Simulation summary

1. C22H32Te4 in P-1: SCAN+rVV10 electron effective mass m* 2.36 m0
2. TaBiPb$_{2}$O$_{6}$ in C2/m, -3% biaxial strain in the (100) plane, other dimensions held: DFT (PBEsol) electron effective mass m* 0.44 m0
3. ordered SnTe$_{0.25}$S$_{1.75}$ in P3m1, -1.5% biaxial strain in the (0001) plane: DFT-LDA electron effective mass m* 0.34 m0
4. Kr in P6$_{3}$/mmc: r²SCAN+D3(BJ) electron effective mass m* 0.47 m0; vs observed: Kr (solid, Fm-3m): electron mass = 0.5 m_e (from Wannier series of methyl iodide impurity, impurity absorption spectra)
5. orthorhombic BaSiO$_{3}$, -2.4% biaxial strain in the (100) plane: DFT (PBEsol) electron effective mass m* 0.42 m0
6. NaAgTlPO4 in I-4: DFT (PBEsol) electron effective mass m* 0.61 m0
7. SnInO$_{3}$ in P-31m: mTASK electron effective mass m* 0.24 m0
8. Ca2Pb4Se3S3 in P2/m: HISS electron effective mass m* 0.24 m0
9. As$_{8}$S$_{9}$ in R-3m: r²SCAN+D3(BJ) (remark: doubtful: the gap is so narrow that the bands may be inverted) electron effective mass m* 0.21 m0
10. alpha-Zn2V2O7 in C2/c: DFT (r2SCAN) (remark: doubtful) electron effective mass m* 2.76 m0
11. Lu2Cu2SrPbS6 in Amm2, -1.5% uniaxial strain along [100]: DFT (r2SCAN) electron effective mass m* 0.65 m0
12. Sn$_{4}$H$_{8}$N$_{2}$S$_{2}$ in C2/c, +2% biaxial strain in the (001) plane: optB88-vdW electron effective mass m* 0.71 m0